With PBEsol+D3(BJ), we obtain for Ca2TeSe (space group P4/mmm) a highest zone-centre vibration of the computed cell of 238.1 cm⁻¹ and an energy of mixing from CaSe and CaTe in the Fm-3m structure of 49.01 meV/atom.
With DFT (PBE), we obtain for ordered Mg0.75Zn0.25O (space group Amm2) a highest zone-centre vibration of the computed cell of 585.1 cm⁻¹ and an energy of mixing from ZnO and MgO in the P42/mnm structure of -5.030 meV/atom.
With DFT (PBE), we obtain for ordered Sn0.75Si0.25 (space group P-4m2) a highest zone-centre vibration of the computed cell of 302.4 cm⁻¹ and an energy of mixing from Si and Sn in the Fd-3m structure of 111.3 meV/atom.
With MACE-MPA-0 (machine-learned potential), we obtain for Ga2LaYO6 (space group R32) a highest zone-centre vibration of the computed cell of 671.6 cm⁻¹.
Calculations on SnSiO4 (space group Pnc2) with SevenNet-0+D3(BJ) (machine-learned potential) (remark: doubtful: it relaxed to a cell whose proportions differ from the given one's by over 8%) yield a highest zone-centre vibration of the computed cell of 880.6 cm⁻¹ and an energy of mixing from SnO2 and SiO2 in the Pbcn structure of 109.9 meV/atom.
Calculations on Al3InSb4 (space group P-43m) with DFT (PBEsol) yield a highest zone-centre vibration of the computed cell of 319.9 cm⁻¹ and an energy of mixing from AlSb and InSb in the F-43m structure of 5.542 meV/atom.
Calculations on LaYAl2O6 (space group R32) with DFT (PBE) yield a highest zone-centre vibration of the computed cell of 728.5 cm⁻¹.
With DFT (PBE), we obtain for TiGe2O6 (space group C222) a highest zone-centre vibration of the computed cell of 969.8 cm⁻¹.
With DFT (LDA), we obtain for ordered Hf0.5Zr0.5Br4 (space group P2) a highest zone-centre vibration of the computed cell of 289.7 cm⁻¹.
Calculations on zircon (ZrSiO4) with DFT (PBEsol) yield a highest zone-centre vibration of the computed cell of 1003 cm⁻¹.
With GFN1-xTB (tight binding), we obtain for CoIrNi2Si8 (space group C2/m) (remark: doubtful: it relaxed to a cell whose proportions differ from the given one's by over 8%) a highest zone-centre vibration of the computed cell of 387.7 cm⁻¹.
Calculations on Cs2PbGeI2Br4 (space group I4/mmm) with PET-OMat-S (machine-learned potential) yield a highest zone-centre vibration of the computed cell of 148.3 cm⁻¹.
With PET-OMAD-S (machine-learned potential), we obtain for Si (silicon) a highest zone-centre vibration of the computed cell of 506.0 cm⁻¹.
Calculations on TlIn3S4 (space group I-42m) with DFT (PBEsol) yield a highest zone-centre vibration of the computed cell of 315.2 cm⁻¹.
Calculations on zinc blende ZnS with DFT (PBEsol) yield a highest zone-centre vibration of the computed cell of 323.3 cm⁻¹.
Calculations on ordered AlAs0.5P0.5 (space group P-4m2) with PBEsol+D3(BJ) yield a highest zone-centre vibration of the computed cell of 427.9 cm⁻¹ and an energy of mixing from AlP and AlAs in the F-43m structure of 6.256 meV/atom.
With PET-MAD-S 1.6 (machine-learned potential), we obtain for ordered PbTe0.25S0.75 (space group Pm-3m) a highest zone-centre vibration of the computed cell of 109.9 cm⁻¹.
Calculations on ordered Si0.75Ge0.25 (space group P-4m2) with DFT (LDA) yield a highest zone-centre vibration of the computed cell of 498.1 cm⁻¹ and an energy of mixing from Ge and Si in the Fd-3m structure of 8.024 meV/atom.
Calculations on Ge2CSi7 (space group Cm) with DFT (r2SCAN) yield a highest zone-centre vibration of the computed cell of 730.0 cm⁻¹ and an energy of mixing from Ge3Si7 and C3Si7 in the Imm2 structure of 90.53 meV/atom.
With PBE+D3(BJ), we obtain for Cs2GeF6 (cesium hexafluorogermanate) (space group Fm-3m) a highest zone-centre vibration of the computed cell of 540.3 cm⁻¹.
With PET-OMAD-S (machine-learned potential), we obtain for ordered In1.5Al0.5BN3 (space group P31m) a highest zone-centre vibration of the computed cell of 1038 cm⁻¹.
Calculations on Ca2Cd2SbAsI2 (space group Fmm2) with PBE+D3(BJ) yield a highest zone-centre vibration of the computed cell of 234.5 cm⁻¹.
Calculations on Li2NbVF6 (space group R3) with PET-OMat-S (machine-learned potential) yield a highest zone-centre vibration of the computed cell of 468.0 cm⁻¹.
Calculations on ordered Al0.25Ga0.75Sb (space group P-43m) with revPBE (remark: doubtful) yield a highest zone-centre vibration of the computed cell of 292.8 cm⁻¹.